r2SCAN predicts that Hf4CN (space group Imma) has a 5d-projected electron count per Hf site in the occupied bands of 2.8, an occupied Hf 5d band centre relative to EF of -2.64 eV, a 2p-projected electron count per C site in the occupied bands of 3.3, an occupied C 2p band centre relative to EF of -4.02 eV, a 2p-projected electron count per N site in the occupied bands of 4.0 and an occupied N 2p band centre relative to EF of -5.67 eV.
r2SCAN predicts that InLaGe (space group No. 156) has a 5d-projected electron count per La site in the occupied bands of 2.1, an occupied La 5d band centre relative to EF of -2.48 eV, a 4f-projected electron count per La site in the occupied bands of 0.2, an occupied La 4f band centre relative to EF of -1.66 eV, a 5s-projected electron count per In site in the occupied bands of 1.1 and an occupied In 5s band centre relative to EF of -6.06 eV.
r2SCAN+rVV10 predicts that CH₁₄CoN₁₁O₇ (space group No. 109) has a 2p-projected electron count per N site in the occupied bands of 3.4, a normalized first moment of the occupied N 2p projected density of states about the VBM of -5.31 eV, a 1s-projected electron count per H site in the occupied bands of 0.4 and a normalized first moment of the occupied H 1s projected density of states about the VBM of -6.67 eV.
r2SCAN gives GaCaSi (space group No. 194) a 4s-projected electron count per Ga site in the occupied bands of 1.1, an occupied Ga 4s band centre relative to EF of -7.69 eV, a 4p-projected electron count per Ga site in the occupied bands of 2.6, an occupied Ga 4p band centre relative to EF of -3.60 eV, a 3p-projected electron count per Si site in the occupied bands of 3.3 and an occupied Si 3p band centre relative to EF of -3.27 eV.
r2SCAN gives Sr3Al2Sn3 (space group Cmcm) a 3p-projected electron count per Al site in the occupied bands of 2.3, an occupied Al 3p band centre relative to EF of -3.38 eV, a 5s-projected electron count per Sn site in the occupied bands of 1.5, an occupied Sn 5s band centre relative to EF of -7.36 eV, a 5p-projected electron count per Sn site in the occupied bands of 3.5 and an occupied Sn 5p band centre relative to EF of -2.29 eV.
r2SCAN predicts that Bi₂O₂S (space group No. 139) has a 3p-projected electron count per S site in the occupied bands of 4.9 and a normalized first moment of the occupied S 3p projected density of states about the VBM of -1.04 eV.
r2SCAN gives EuPdAl4Si2 (space group P4/mmm) a 5d-projected electron count per Eu site in the occupied bands of 1.9, an occupied Eu 5d band centre relative to EF of -3.89 eV, a 4f-projected electron count per Eu site in the occupied bands of 6.8, an occupied Eu 4f band centre relative to EF of -0.73 eV, a 4d-projected electron count per Pd site in the occupied bands of 9.3 and an occupied Pd 4d band centre relative to EF of -5.00 eV.
r2SCAN+U gives PuTlBr₅ (space group No. 15) a 4p-projected electron count per Br site in the occupied bands of 5.2 and a normalized first moment of the occupied Br 4p projected density of states about the VBM of -1.40 eV.
r2SCAN gives LiBiPd2O4 (space group P4/nmm) a 6s-projected electron count per Bi site in the occupied bands of 1.7, a normalized first moment of the occupied Bi 6s projected density of states about the VBM of -9.60 eV, a 6p-projected electron count per Bi site in the occupied bands of 1.6, a normalized first moment of the occupied Bi 6p projected density of states about the VBM of -4.30 eV, a 4d-projected electron count per Pd site in the occupied bands of 8.5 and a normalized first moment of the occupied Pd 4d projected density of states about the VBM of -2.73 eV.
r2SCAN+rVV10 predicts that CeSb₃S₆ (space group No. 11) has a 3p-projected electron count per S site in the occupied bands of 4.6 and a normalized first moment of the occupied S 3p projected density of states about the VBM of -3.62 eV.
r2SCAN predicts that BiPd₂ (space group No. 63) has a 4d-projected electron count per Pd site in the occupied bands of 9.4, an occupied Pd 4d band centre relative to EF of -2.82 eV, a 6s-projected electron count per Bi site in the occupied bands of 1.8, an occupied Bi 6s band centre relative to EF of -11.15 eV, a 6p-projected electron count per Bi site in the occupied bands of 3.0 and an occupied Bi 6p band centre relative to EF of -4.03 eV.
r2SCAN gives YBa₃B₂₄ (space group No. 123) a 5p-projected electron count per Ba site in the occupied bands of 5.9, an occupied Ba 5p band centre relative to EF of -12.82 eV, a 4d-projected electron count per Y site in the occupied bands of 1.5, an occupied Y 4d band centre relative to EF of -4.24 eV, a 2p-projected electron count per B site in the occupied bands of 2.5 and an occupied B 2p band centre relative to EF of -5.00 eV.
r2SCAN predicts that CaCu2In3 (space group P6/mmm) has a 3d-projected electron count per Cu site in the occupied bands of 9.8, an occupied Cu 3d band centre relative to EF of -3.27 eV, a 5s-projected electron count per In site in the occupied bands of 1.1, an occupied In 5s band centre relative to EF of -6.12 eV, a 5p-projected electron count per In site in the occupied bands of 2.7 and an occupied In 5p band centre relative to EF of -3.16 eV.
r2SCAN+rVV10 gives Bi₃Sr₄Ba₂F₂ (space group No. 139) a 5p-projected electron count per Ba site in the occupied bands of 6.0, an occupied Ba 5p band centre relative to EF of -14.95 eV, a 6s-projected electron count per Bi site in the occupied bands of 1.8, an occupied Bi 6s band centre relative to EF of -11.20 eV, a 6p-projected electron count per Bi site in the occupied bands of 4.9 and an occupied Bi 6p band centre relative to EF of -2.69 eV.
r2SCAN predicts that PdNi₃La₂P₄ (space group No. 115) has a 5d-projected electron count per La site in the occupied bands of 2.3, a 4f-projected electron count per La site in the occupied bands of 0.2, an occupied La 4f band centre relative to EF of -2.29 eV, a 3d-projected electron count per Ni site in the occupied bands of 8.8, an occupied Ni 3d band centre relative to EF of -2.33 eV and a 4d-projected electron count per Pd site in the occupied bands of 9.2.
r2SCAN gives Sn₄IrNi₃Sc₂ (space group No. 115) a 5s-projected electron count per Sn site in the occupied bands of 1.4, an occupied Sn 5s band centre relative to EF of -8.18 eV, a 5p-projected electron count per Sn site in the occupied bands of 3.0 and an occupied Sn 5p band centre relative to EF of -3.57 eV.
r2SCAN+rVV10 gives NHS₂O₄Cl₂ (space group No. 14) a 3p-projected electron count per Cl site in the occupied bands of 5.1, a normalized first moment of the occupied Cl 3p projected density of states about the VBM of -1.48 eV, a 2p-projected electron count per O site in the occupied bands of 4.7 and a normalized first moment of the occupied O 2p projected density of states about the VBM of -2.68 eV.
r2SCAN predicts that ZnZr₃N (space group No. 63) has a 4d-projected electron count per Zr site in the occupied bands of 3.0, an occupied Zr 4d band centre relative to EF of -1.97 eV, a 3d-projected electron count per Zn site in the occupied bands of 9.9, an occupied Zn 3d band centre relative to EF of -7.18 eV, a 2p-projected electron count per N site in the occupied bands of 4.1 and an occupied N 2p band centre relative to EF of -4.87 eV.
r2SCAN gives RhVB₃ (space group No. 63) a 3d-projected electron count per V site in the occupied bands of 3.9, an occupied V 3d band centre relative to EF of -3.05 eV, a 4d-projected electron count per Rh site in the occupied bands of 8.1, an occupied Rh 4d band centre relative to EF of -3.85 eV, a 2p-projected electron count per B site in the occupied bands of 2.5 and an occupied B 2p band centre relative to EF of -6.03 eV.
r2SCAN gives Ca3Ir6P5 (space group Pmmn) a 5d-projected electron count per Ir site in the occupied bands of 8.0, an occupied Ir 5d band centre relative to EF of -3.66 eV, a 3p-projected electron count per P site in the occupied bands of 3.7 and an occupied P 3p band centre relative to EF of -5.36 eV.
r2SCAN predicts that Y₄C₂BiS (space group No. 187) has a 4d-projected electron count per Y site in the occupied bands of 1.9, a 2p-projected electron count per C site in the occupied bands of 3.4, an occupied C 2p band centre relative to EF of -1.74 eV, a 6s-projected electron count per Bi site in the occupied bands of 1.7, an occupied Bi 6s band centre relative to EF of -11.02 eV and a 6p-projected electron count per Bi site in the occupied bands of 3.5.
r2SCAN+rVV10 gives C₉H₉NO₄ (space group No. 2) a 2p-projected electron count per N site in the occupied bands of 1.9 and a normalized first moment of the occupied N 2p projected density of states about the VBM of -7.88 eV.
r2SCAN gives Ti₂Ac₂O₇ (space group No. 36) a 2p-projected electron count per O site in the occupied bands of 4.8 and a normalized first moment of the occupied O 2p projected density of states about the VBM of -1.86 eV.
r2SCAN+rVV10 gives La5GeS4 (space group I4/m) a 5d-projected electron count per La site in the occupied bands of 2.0, a 4f-projected electron count per La site in the occupied bands of 0.2, an occupied La 4f band centre relative to EF of -2.37 eV, a 4s-projected electron count per Ge site in the occupied bands of 1.3, an occupied Ge 4s band centre relative to EF of -7.86 eV and a 4p-projected electron count per Ge site in the occupied bands of 2.9.